a-InGaZnO4 obtained at a quenching rate of 270 K ps⁻¹, 24 Ga atoms, defect-free quenched configuration #3
functional: HSE06 on r²SCAN geometries
remark: such values missed their lab check; a learned potential made the glass
mean absolute ⁷¹Ga quadrupolar coupling constant C_Q over all sites: 17.1 MHz
average magnitude of C_Q(⁷¹Ga) for the 18 Ga atoms bonded to 4 O: 17.2 MHz
average magnitude of C_Q(⁷¹Ga) for the 6 Ga atoms bonded to 5 O: 16.8 MHz

amorphous indium gallium oxide with an atomic In:Ga ratio of 1:1, 36 Ga atoms, defect-free quenched configuration #4
functional: DFT (r2SCAN)
remark: such values missed their lab check; a learned potential made the glass
mean absolute ⁷¹Ga quadrupolar coupling constant C_Q over all sites: 15.3 MHz
average magnitude of C_Q(⁷¹Ga) for the 27 Ga atoms bonded to 4 O: 15.0 MHz
average magnitude of C_Q(⁷¹Ga) for the 8 Ga atoms bonded to 5 O: 16.4 MHz

amorphous In-Ga-Zn oxide (In:Ga:Zn = 2:3:1), 36 Ga atoms, defect-free, quenched sample 2
functional: r²SCAN with semicore states
remark: such values missed their lab check; a learned potential made the glass
mean absolute ⁷¹Ga quadrupolar coupling constant C_Q over all sites: 17.6 MHz
average magnitude of C_Q(⁷¹Ga) for the 23 Ga atoms bonded to 4 O: 18.5 MHz
average magnitude of C_Q(⁷¹Ga) for the 12 Ga atoms bonded to 5 O: 16.5 MHz

amorphous In-Ga-Zn-O (In:Ga:Zn = 3:1:1), 14 Ga atoms, defect-free quenched configuration #4
functional: r²SCAN with semicore states
remark: such values missed their lab check; a learned potential made the glass
mean absolute ⁷¹Ga quadrupolar coupling constant C_Q over all sites: 21.7 MHz
average magnitude of C_Q(⁷¹Ga) for the 12 Ga atoms bonded to 4 O: 23.1 MHz

Ga2O3 in the amorphous phase, 72 Ga atoms, defect-free quenched configuration #2
functional: DFT (r2SCAN)
remark: such values missed their lab check; a learned potential made the glass
mean absolute ⁷¹Ga quadrupolar coupling constant C_Q over all sites: 16.1 MHz
average magnitude of C_Q(⁷¹Ga) for the 32 Ga atoms bonded to 4 O: 18.1 MHz
average magnitude of C_Q(⁷¹Ga) for the 35 Ga atoms bonded to 5 O: 14.6 MHz
average magnitude of C_Q(⁷¹Ga) for the 5 Ga atoms bonded to 6 O: 14.0 MHz

amorphous In-Ga-Zn-O (In:Ga:Zn = 5:1:6), 6 Ga atoms, defect-free quenched configuration #2
functional: DFT (r2SCAN)
remark: such values missed their lab check; a learned potential made the glass
mean absolute ⁷¹Ga quadrupolar coupling constant C_Q over all sites: 18.4 MHz
average magnitude of C_Q(⁷¹Ga) for the 5 Ga atoms bonded to 4 O: 17.5 MHz

amorphous In-Ga-Zn-O (In:Ga:Zn = 3:2:1), 24 Ga atoms, defect-free quenched configuration #2
functional: HSE06 on r²SCAN geometries
remark: such values missed their lab check; a learned potential made the glass
mean absolute ⁷¹Ga quadrupolar coupling constant C_Q over all sites: 17.7 MHz
average magnitude of C_Q(⁷¹Ga) for the 16 Ga atoms bonded to 4 O: 20.1 MHz
average magnitude of C_Q(⁷¹Ga) for the 6 Ga atoms bonded to 5 O: 15.0 MHz

amorphous In-Ga-Zn oxide (In:Ga:Zn = 4:1:1), 12 Ga atoms, defect-free, quenched sample 3
functional: DFT (r2SCAN)
remark: such values missed their lab check; a learned potential made the glass
mean absolute ⁷¹Ga quadrupolar coupling constant C_Q over all sites: 13.6 MHz
average magnitude of C_Q(⁷¹Ga) for the 7 Ga atoms bonded to 4 O: 15.8 MHz
average magnitude of C_Q(⁷¹Ga) for the 4 Ga atoms bonded to 5 O: 11.3 MHz

amorphous In-Ga-Zn oxide (In:Ga:Zn = 2:2:1), 28 Ga atoms, defect-free, quenched sample 3
functional: DFT (r2SCAN)
remark: such values missed their lab check; a learned potential made the glass
mean absolute ⁷¹Ga quadrupolar coupling constant C_Q over all sites: 17.0 MHz
average magnitude of C_Q(⁷¹Ga) for the 18 Ga atoms bonded to 4 O: 17.9 MHz
average magnitude of C_Q(⁷¹Ga) for the 10 Ga atoms bonded to 5 O: 15.5 MHz

amorphous indium gallium oxide with an atomic In:Ga ratio of 1:2, 48 Ga atoms, defect-free quenched configuration #1
functional: r²SCAN with semicore states
remark: such values missed their lab check; a learned potential made the glass
mean absolute ⁷¹Ga quadrupolar coupling constant C_Q over all sites: 18.7 MHz
average magnitude of C_Q(⁷¹Ga) for the 18 Ga atoms bonded to 4 O: 17.5 MHz
average magnitude of C_Q(⁷¹Ga) for the 27 Ga atoms bonded to 5 O: 18.9 MHz
average magnitude of C_Q(⁷¹Ga) for the 3 Ga atoms bonded to 6 O: 24.7 MHz

amorphous In-Ga-Zn-O (In:Ga:Zn = 5:1:3), 8 Ga atoms, defect-free quenched configuration #1
functional: HSE06 on r²SCAN geometries
remark: such values missed their lab check; a learned potential made the glass
mean absolute ⁷¹Ga quadrupolar coupling constant C_Q over all sites: 17.5 MHz

amorphous indium gallium oxide with an atomic In:Ga ratio of 2:1, 24 Ga atoms, defect-free quenched configuration #1
functional: r²SCAN with semicore states
remark: such values missed their lab check; a learned potential made the glass
mean absolute ⁷¹Ga quadrupolar coupling constant C_Q over all sites: 19.8 MHz
average magnitude of C_Q(⁷¹Ga) for the 15 Ga atoms bonded to 4 O: 19.9 MHz
average magnitude of C_Q(⁷¹Ga) for the 9 Ga atoms bonded to 5 O: 19.7 MHz

amorphous In-Ga-Zn-O (In:Ga:Zn = 1:3:2), 36 Ga atoms, defect-free quenched configuration #3
functional: LAK on r²SCAN geometries
remark: such values missed their lab check; a learned potential made the glass
mean absolute ⁷¹Ga quadrupolar coupling constant C_Q over all sites: 18.0 MHz
average magnitude of C_Q(⁷¹Ga) for the 22 Ga atoms bonded to 4 O: 18.8 MHz
average magnitude of C_Q(⁷¹Ga) for the 14 Ga atoms bonded to 5 O: 16.8 MHz

amorphous In-Ga-Zn-O (In:Ga:Zn = 2:1:2), 14 Ga atoms, defect-free quenched configuration #4
functional: r²SCAN with semicore states
remark: such values missed their lab check; a learned potential made the glass
mean absolute ⁷¹Ga quadrupolar coupling constant C_Q over all sites: 17.3 MHz
average magnitude of C_Q(⁷¹Ga) for the 10 Ga atoms bonded to 4 O: 17.3 MHz
average magnitude of C_Q(⁷¹Ga) for the 3 Ga atoms bonded to 5 O: 18.2 MHz

amorphous In-Ga-Zn-O (In:Ga:Zn = 1:2:1), 36 Ga atoms, defect-free quenched configuration #2
functional: r²SCAN with semicore states
remark: such values missed their lab check; a learned potential made the glass
mean absolute ⁷¹Ga quadrupolar coupling constant C_Q over all sites: 16.8 MHz
average magnitude of C_Q(⁷¹Ga) for the 24 Ga atoms bonded to 4 O: 16.5 MHz
average magnitude of C_Q(⁷¹Ga) for the 12 Ga atoms bonded to 5 O: 17.4 MHz

amorphous indium gallium oxide with an atomic In:Ga ratio of 3:1, 18 Ga atoms, defect-free quenched configuration #1
functional: HSE06 on r²SCAN geometries
remark: such values missed their lab check; a learned potential made the glass
mean absolute ⁷¹Ga quadrupolar coupling constant C_Q over all sites: 18.2 MHz
average magnitude of C_Q(⁷¹Ga) for the 8 Ga atoms bonded to 4 O: 21.3 MHz
average magnitude of C_Q(⁷¹Ga) for the 10 Ga atoms bonded to 5 O: 15.7 MHz